Simulation summary

formula & symmetry & case & functional & remark & result \\
\hline
calcium and zirconium co-doped GaN, hexagonal BN-like polymorph with planarity enforced, 16.7% and 16.7% of cation sites respectively & - & epitaxially strained to the (0001) plane of the wurtzite phase at +2% biaxial strain, single Ga$_{32}$Ca$_8$Zr$_8$N$_{48}$ SQS & PBEsol & not checked against measurements & total energy relative to the wurtzite-structure film 224.4 meV per formula unit \\
cluster of 2 Pd atoms on Si(111) with each top Si atom bonded to one CH$_3$ & - & lowest-energy structure found, unreacted with the surface & r²SCAN+rVV10 & this method missed its lab check; an atom lies within the surface; the lowest form lies wholly beneath the top layer; a much lower form may have been missed; rests on an intact structure that is metastable against reacting with the surface; a lower structure may have been missed; the heaped form may be barely stable, or a saddle; the flat form isn't level & average binding energy per atom of the supported cluster, free-atom reference (positive = bound) 3.61 eV \\
orthorhombic HfO$_2$ & Pca2$_1$ & F$_\text{O}$–F$_\text{O}$ complex, charge -1, spin 1/2, on the O site with 3 Hf at a mean 2.10 Å and the O site with 4 Hf at a mean 2.18 Å, about C1 symmetry, nucleus: Hf with 7 O at 2.03 to 2.27 Å, 5.87 Å from the atom with the most spin & PBEsol on HSE06 geometries & hardly checked against measurements for such a metal; this charge is never the stable one; the electron may be partly the host's own; the orbital term is left out, and may be large; the isotropic part lacks core polarization & Hf-177 isotropic HFCC 10.3 MHz; ¹⁷⁷Hf dipolar HFC A$_{dip}$ (A∥ = A$_{iso}$ + 2A_dip) 0.36 MHz \\
a-In-Ga-O (cation ratio In:Ga = 1:5) & - & O atom (bonded to 2 In and 2 Ga; 3.31 Å from the defect) at an O vacancy holding one H (charge -1; as H on metal; the missing O was bonded to 1 In and 2 Ga; nearest metals Ga at 1.6 Å, In at 1.7 Å, Ga at 2.2 Å, Ga at 3.3 Å and In at 3.4 Å) & LAK on r²SCAN geometries & such values missed their lab check; a learned potential made the glass; metals trap two of the electrons, and in HSE06 such forms are almost never as stable as charge +1; includes a lasting rearrangement of the glass & ¹⁷O quadrupolar coupling constant C_Q 1.67 MHz \\
V_O + 2F near the SiO$_2$/4H-SiC(11$\bar{2}$0) interface & - & at a depth of 0.6 Å in amorphous SiO$_2$ from interface 1 & HISS & one site in one model; not checked against measurements & E$_B$ (positive = exothermic binding) from 2 atomic F, same charge 0 on both sides of the reaction 9.24 eV; binding energy (positive if bound) relative to 2 free F atoms (Fermi level at the VBM of 4H-SiC) 8.58 eV; binding energy (positive if bound) relative to 2 free F atoms (Fermi level at mid-gap of 4H-SiC) 9.24 eV; binding energy (positive if bound) relative to 2 free F atoms (Fermi level at the CBM of 4H-SiC) 9.24 eV \\
the reaction MoF5* → MoF4* + F* on Mo(110) precovered with 10.7 NH per nm² & - & 1.12 nm² cell & harmonic transition-state theory on optB88-vdW//rev-vdW-DF2 & the same calculation in rev-vdW-DF2 missed its lab check on clean surfaces' barriers; the layer rearranges into a higher form than its reference, and a lower one may exist; an adsorbed state may be short-lived; it may split as it lands; the barrier may be too high, as the path starts above the reactants' lowest state; the saddle has no imaginary mode on a rigid slab; may be too fast, as any rise to the separated fragments isn't counted & decadic logarithm of the forward rate coefficient in s⁻¹ at 200 °C 6.8; decadic logarithm of the forward rate coefficient in s⁻¹ at 300 °C 7.9; decadic logarithm of the forward rate coefficient in s⁻¹ at 400 °C 8.7 \\
hydrogen interstitial close to the amorphous Al$_2$O$_3$/amorphous SiO$_2$ interface & - & z = 3.6 Å into a-SiO$_2$ (z = 0 at interface 1), nearest bonded atoms 1 O at q = +1 and 1 Si at q = -1 & r2SCAN & one site in one model; a metastable level in HSE06; its depth differs with its charge; the same calculation in HSE06 missed its lab check & trap energy E$_T$ − E$_V$ for the 0/-1 transition, with respect to the a-Al$_2$O$_3$ valence band 1.48 eV \\
a-In–Ga–Zn–O with cation ratio In:Ga:Zn = 2:1:3 & - & Zn atom (bonded to 4 O; 2.80 Å from the defect) at interstitial H (charge -1; as H on metal; nearest metals Zn at 1.6 Å, Zn at 1.7 Å, Zn at 2.8 Å, Zn at 2.8 Å and Ga at 3.0 Å) & LAK on r²SCAN geometries & such values missed their lab check; a learned potential made the glass; usually not the lowest form at this charge & nuclear quadrupole coupling constant C_Q of ⁶⁷Zn 24.3 MHz \\
scission of surface-bound IrCl(CO)$_3$ into surface-bound IrCl(CO)$_2$ and CO on Ir(111) predosed with O to 7.8 atoms/nm² & - & A = 1.03 nm² & harmonic transition-state theory on RPBE//rev-vdW-DF2 & the layer rearranges into a higher form than its reference, and a lower one may exist; may be too fast, as any rise to the separated fragments isn't counted & decadic logarithm of the forward rate coefficient in s⁻¹ at 200 °C 8.3; decadic logarithm of the forward rate coefficient in s⁻¹ at 300 °C 9.1; decadic logarithm of the forward rate coefficient in s⁻¹ at 400 °C 9.6; decadic logarithm of the reactive sticking coefficient at 300 °C in the absence of blocking by the layer -9.3 \\
OH-terminated m-ZrO$_2$($\bar{1}$11) (4.5 bridging OH nm⁻²) & - & N atom (in C4H13HfN2O; bonded to 2 C and Hf) of the adsorbed product of the step O-Hf(NMe2)3* + H2O → O-Hf(NMe2)2(OH)* + HNMe2 (earlier: Hf(NMe2)4 binds at O-H and loses NMe2 as HNMe2), surface concentration Γ = 0.75 nm⁻² & r²SCAN ΔSCF on r²SCAN+rVV10 geometries & not checked against measurements; the product may have lower forms & N 1s BE shift from N attached to 2 C and one Hf in TDMAHf vapor -0.59 eV; N 1s binding-energy shift excluding final-state relaxation (reference: N bonded to 2 C and Hf in the gas-phase Hf(NMe2)4 precursor) 0.22 eV; final-state contribution to the N 1s binding energy shift relative to N bonded to 2 C and Hf in gas-phase Hf(NMe2)4 -0.81 eV \\
AlN & - & Ca$_\text{Al}$–V$_\text{N}$ complex, μ$_{tot}$(q = +1) = 1 μB, μ$_{tot}$(q = 0) = 0 μB & HISS & this method missed its lab check & (0/+) thermodynamic transition level above the valence band edge 2.27 eV; (0/+) thermodynamic transition level below the conduction band edge 4.35 eV \\
P-doped silica glass (PSG, atomic P/Si = 1/8, Si$_{32}$P$_4$O$_{74}$ supercell) & - & reaction P=O + H2 → P(H)-OH of one molecule with one P=O bond, lowest identified by screening such bonds & r²SCAN on r²SCAN+rVV10 geometries & barely checked against measurements; the glass is a bond-switching model; probably about 0.2 eV too low, to judge by coupled cluster on molecules & ΔE‡ (relative to the separated gas molecule and glass) 1.72 eV \\
GeH4 adsorbed on bare GaN(10-10) & - & coverage 1.01 per nm², intact & ωB97M-V//r²SCAN+rVV10 & not checked against measurements; at best metastable, as a reacted form is lower in r2SCAN+rVV10 & electronic adsorption energy ΔE$_{ads}$, exothermic negative -0.48 eV \\
monoclinic BiSbTe$_3$ & P2/m & Pt$_\text{Sb}$, alloy with an ordered atomic arrangement & DD-RSH-CAM & an unsure finite-size correction; spin-orbit coupling matters here, and is left out; less sure for a partly filled d or f shell; this method missed its lab check & (-/+) thermodynamic transition level above the valence band edge 0.18 eV; (-/+) thermodynamic transition level below the conduction band edge 0.29 eV \\
water-induced Si–O bond scission in aqueous SiF$_3$-OSi(OH)$_3$ (a molecular model of SiO$_2$) & - & microsolvated with 1 extra H2O, in neat H2O, associative (via adduct) & ωB97M-V/SMD//B3LYP-D4 & this method missed its lab check & TS4 electronic energy relative to infinitely separated reactants (Si-O bond scission) -15.0 kJ/mol; E$_{el}$(product complex) − E$_{el}$(separated reactants) -24.4 kJ/mol \\
cubic GaNi & Pm$\bar{3}$m & cleavage along the (100) plane, cleaved with a step, in-plane cell dimensions 4.07 × 4.07 Å & RPBE on rescaled r²SCAN geometries & not checked against measurements; may be of another magnetic state & ideal work of separation to form two relaxed surfaces in the most favorable configuration found with r2SCAN 2.65 J/m2 \\